crystal	symmetry	theory	ΔEf [eV/atom]
CuPb2S3	#174	PET-OMat-S (machine-learned potential)	-0.19